First-principles data

| crystal | experiment | theory | remark | result |
|---|---|---|---|---|
| interface of ZnSe with Ge on MgS(110) | the interface of Ge with ZnSe: conduction band offset = 0.51 eV (in size, average value, amorphous and crystalline Ge, photoemission) | HSE06+SOC | this method failed a lab check: barrier for electrons | CBM of Ge relative to ZnSe -0.0528 eV |
| TaB2(0001) (P6/mmm)/Ba3P2O8(01-15) (R-3m), lattice match 2 | - | r2SCAN+rVV10 | this method failed a lab check: work of separation | work of separation (WoS) 1.22 J m⁻² |
| NiO(100) (Fm-3m)/BaSnO3(100) (Pm-3m) | - | r2SCAN+rVV10 | - | work of separation (WoS) 2.53 J m⁻²; shortest nearest-neighbour distance across the interface 2.11 Å; potential step due to the interface dipole 0.469 eV |
| Ni(111)–monolayer BiOCl interface | - | r2SCAN+rVV10 with HSE06 band edges | this method failed a lab check: a barrier's change between two contacts, against spectra | hole Schottky barrier 3.85 eV |